Computed values

r2SCAN on r2SCAN+rVV10 geometries gives a C atom (in C2H6N; bonded to 3 H and N; one of 2 alike) of reacted ZrCp(NMe2)3 (split into C9H17N2Zr (on O and Zn) and C2H6N (on Ga)) on bare amorphous InGaZnO4 (coverage 0.86 per nm²) (remark: one small patch, and a learned potential made the glass; other products may be lower) a ground-state QTAIM charge of C of 0.37 e, a Bader charge on C in the core-hole state, including the charge of the hole of -0.79 e, a screening electrons gained by the adsorbate with the core hole (Bader count, which overstates charge transfer) of 0.14 and a max–min spread in initial-state C 1s chemical shifts among like atoms of 0.07 eV.